Crystal; Space group; System; Functional; Remark; Result
BaMg2AgZn; I4mm; (100) surface, 9.1 Å film; r2SCAN+SOC; -; density of states within about 0.2 eV of the Fermi level 0.582 states/eV per atom
TaAu5; -; (10-10) film, about 13 Å thick ({11-20} on the underlying hexagonal axes); rMS-RPBEl; -; density of states within about 0.2 eV of the Fermi level 0.573 states/eV per atom
B11 TiAg(101); P4/nmm, tetragonal; 5.4 Å thick film; rMS-RPBEl; doubtful; density of states within about 0.2 eV of the Fermi level 1.076 states/eV per atom
Au4In2Sb(10-11); R-3m, rhombohedral; 9.3 Å thick film; hybrid DFT (HSE06); doubtful: the cells may differ in a second way, such as a distortion that only some of them made, so their differences needn't come from the stated change; density of states within about 0.2 eV of the Fermi level 0.339 states/eV per atom
Ta3VW4(110); P4/mmm, tetragonal; 9.0 Å thick film; hybrid DFT (HSE06); -; density of states within about 0.2 eV of the Fermi level 0.736 states/eV per atom
MgAg2Cu; Fm-3m, cubic; -; DFT-LDA; -; "density of states within about 0.2 eV of the Fermi level 0.299 states/eV per atom; mean Fermi velocity 12.20 10⁵ m/s"
Ca2Ag; I4/mmm, tetragonal; -; OFR2; -; "density of states within about 0.2 eV of the Fermi level 0.893 states/eV per atom; mean Fermi velocity 4.384 10⁵ m/s"
Rh3Sn; P63/mmc; (10-10) surface, 4.8 Å film; hybrid DFT (HSE06); -; density of states within about 0.2 eV of the Fermi level 0.548 states/eV per atom
Nb3TiC2Ge2(11-20); P3m1, trigonal; 6.3 Å thick film; DFT (PBEsol); -; density of states within about 0.2 eV of the Fermi level 0.508 states/eV per atom
BaPd2P4(100); I4/mmm, tetragonal; 10.2 Å thick film; rVV10; -; density of states within about 0.2 eV of the Fermi level 0.228 states/eV per atom
MnCo3Ga2(010); Cmmm, orthorhombic; 17.8 Å thick film; DFT (r2SCAN); -; "density of states within about 0.2 eV of the Fermi level 0.549 states/eV per atom; spin polarisation near the Fermi level 1.04 %; largest spin moment on one atom 3.361 μB"
Ti2MoAl; P4/mmm; (110) surface, 9.1 Å film; hybrid DFT (HSE06); -; density of states within about 0.2 eV of the Fermi level 0.695 states/eV per atom